1. As2CdMgP2Sn2 [P1]: r2SCAN meta-GGA electron effective mass m* 0.08 m_e
2. Ag3InCu2Sn2 [Amm2]: DFT-LDA formation energy 0.11 eV atom⁻¹
3. SrPtGe3 [Fmm2]: OFR2 calculated VBM–CBM gap 0.00 eV; vs experiment: SrPtGe3 (BaNiSn3 type, I4mm): band gap 0 eV (a metal, no gap)
4. BaSrAu4Ag2Zn4 [C2/m]: PET-OMAD-S (machine-learned potential) lowest Γ-point phonon frequency excluding acoustic modes (imaginary reported as negative) 42.29 cm-1
5. indium tantalum fluoride (InTaF6) [R-3]: DFT (PBEsol) one-third of the trace of the high-frequency dielectric tensor 2.096, long-wavelength index of refraction (isotropic average) 1.448, birefringence n∥ − n⊥ relative to the optic axis 0.000
6. Al4As3Ga2P3 [P3m1]: mBEEF volume per atom 21.6 A^3/atom
7. francium aluminum sulfide (FrAlS2) [C2/c]: HSE06 hybrid DFT electron effective mass m* 0.30 m_e
8. CsK2Cl3 [P-3m1]: DFT (PBEsol) lowest Γ-point phonon frequency excluding acoustic modes (imaginary reported as negative) 53.83 cm-1
9. BrCd2ClCs2F4 [I4mm]: r2SCAN meta-GGA electron effective mass m* 0.45 m_e
10. barium indium phosphide (BaIn2P2) [R-3m]: DFT (PBEsol) (remark: without LO-TO splitting) ω_max(Γ) 261 cm-1
11. Cd2PbSe2S2 [Fmm2]: PET-OMAD-S (machine-learned potential) formation energy -0.33 eV atom⁻¹
12. Ga2NP [R3m]: mBJ calculated VBM–CBM gap 0.00 eV